CuMoO4 (Cmcm), +2.4% uniaxial strain along [100] / PBEsol / net magnetic moment μ 0.17 μB/atom